| compound | space group | method | result |
|---|---|---|---|
| Rb3Li2GaMo4O16 | I-42d | r2SCAN meta-GGA | electrons per atom (filled shells, Rb 4p) 6.0; band centre from the valence band top (filled shells, Rb 4p) -7.99 eV; electrons per atom (filled shells, Ga 4s) 0.4; band centre from the valence band top (filled shells, Ga 4s) -5.99 eV; electrons per atom (filled shells, Ga 4p) 0.8; band centre from the valence band top (filled shells, Ga 4p) -3.66 eV |
| FeCu<sub>4</sub>Zn<sub>5</sub> intermetallic | P4/mmm, #123 | r2SCAN meta-GGA | electrons per atom (filled shells, Fe 3d) 6.9; band centre from the Fermi level (filled shells, Fe 3d) -2.74 eV; electrons per atom (filled shells, Cu 3d) 9.8; band centre from the Fermi level (filled shells, Cu 3d) -3.41 eV; electrons per atom (filled shells, Zn 3d) 10; band centre from the Fermi level (filled shells, Zn 3d) -7.75 eV |
| LaBi2Sb | P4/mmm | r2SCAN+rVV10 | electrons per atom (filled shells, La 5d) 2.1; electrons per atom (filled shells, La 4f) 0.3; band centre from the Fermi level (filled shells, La 4f) -1.17 eV; electrons per atom (filled shells, Bi 6s) 1.8; band centre from the Fermi level (filled shells, Bi 6s) -10.95 eV; electrons per atom (filled shells, Bi 6p) 3.1 |
| nickel aluminum chromium oxide NiAlCrO<sub>4</sub> | P4<sub>1</sub>, #76 | r2SCAN+U | electrons per atom (filled shells, O 2p) 5.1; band centre from the valence band top (filled shells, O 2p) -3.65 eV |
| barium chromium thorium telluride Ba<sub>2</sub>CrThTe<sub>7</sub> | Pnma, #62 | r2SCAN+rVV10 | electrons per atom (filled shells, Ba 5p) 6.0; band centre from the Fermi level (filled shells, Ba 5p) -13.61 eV; electrons per atom (filled shells, Cr 3d) 4.8; band centre from the Fermi level (filled shells, Cr 3d) -2.66 eV; electrons per atom (filled shells, Th 6d) 2.6; electrons per atom (filled shells, Th 5f) 0.6 |
| Fe<sub>2</sub>TaSn intermetallic | Fm-3m, #225 | r2SCAN meta-GGA | electrons per atom (filled shells, Fe 3d) 6.9; band centre from the Fermi level (filled shells, Fe 3d) -2.24 eV; electrons per atom (filled shells, Ta 5d) 4.1; band centre from the Fermi level (filled shells, Ta 5d) -2.93 eV; electrons per atom (filled shells, Sn 5s) 1.3; band centre from the Fermi level (filled shells, Sn 5s) -9.29 eV |
| manganese nickel zinc carbide Mn<sub>2</sub>Ni<sub>4</sub>Zn<sub>2</sub>C | I4/mmm, #139 | r2SCAN meta-GGA | electrons per atom (filled shells, C 2p) 3.6; band centre from the Fermi level (filled shells, C 2p) -5.26 eV |
| titanium gold antimonide Ti<sub>6</sub>AuSb | Pm-3, #200 | r2SCAN meta-GGA | electrons per atom (filled shells, Ti 3d) 3.0; band centre from the Fermi level (filled shells, Ti 3d) -1.29 eV; electrons per atom (filled shells, Au 5d) 9.4; band centre from the Fermi level (filled shells, Au 5d) -5.57 eV; electrons per atom (filled shells, Sb 5s) 1.5; band centre from the Fermi level (filled shells, Sb 5s) -10.81 eV |
| boron thiophosphate | I222, #23 | r2SCAN+rVV10 | electrons per atom (filled shells, B 2p) 2.3; electrons per atom (filled shells, P 3p) 2.8; electrons per atom (filled shells, S 3p) 4.3; band centre from the valence band top (filled shells, S 3p) -2.97 eV |
| CaMnAs<sub>2</sub>O<sub>7</sub> | P2<sub>1</sub>/c, #14 | r2SCAN+U | electrons per atom (filled shells, O 2p) 5.1; band centre from the valence band top (filled shells, O 2p) -3.74 eV |
| Ru<sub>4</sub>RhGa<sub>5</sub> intermetallic | P4/mmm, #123 | r2SCAN meta-GGA | electrons per atom (filled shells, Ga 4p) 2.0; band centre from the Fermi level (filled shells, Ga 4p) -4.09 eV |
| Rb4Ta2S11 | Pca21 | r2SCAN+rVV10 | electrons per atom (filled shells, Rb 4p) 6.0; band centre from the valence band top (filled shells, Rb 4p) -10.39 eV; electrons per atom (filled shells, Ta 5d) 3.7; electrons per atom (filled shells, S 3p) 4.5; band centre from the valence band top (filled shells, S 3p) -2.66 eV |